First-principles data

crystal, space group, functional, mean electron effective mass [m_e]
TaTe2Cl6, P-1, r2SCAN+rVV10, 1.30